Computed values

Crystal & System & Theory & Remark & Zn 1s binding energy shift in the initial-state approximation, relative to the Zn mean in the pristine film [eV] & ΔE$_{B}$(Zn 1s, initial state) with respect to the same site in the defect-free cell [eV] \\
\hline
amorphous InGaZnO4 of low density (5.24 g/cm³) & Zn atom (bonded to 4 O; to 5 O without the defect; 2.24 Å from the defect) at an O vacancy holding one H (charge +1; as H on metal; the missing O was bonded to 2 In and 1 Zn; nearest metals In at 2.0 Å, In at 2.1 Å, Zn at 2.2 Å, Zn at 3.1 Å and Ga at 3.2 Å) & r²SCAN & not checked against measurements; a learned potential made the glass; without the cell's charged background, about 0.2 eV higher per unit of positive charge; with the core hole its sign may differ & 0.15 & 0.60 \\